Formula; Space group; Functional; Remark; Alloy formation enthalpy from the Cm parent compounds PbSn2ZnS4 and PbSn2ZnSe4 [meV/atom]
Pb2Sn4Zn2SeS7; P1; sX-LDA; doubtful: it includes the strain energy of another functional's geometry; 2.054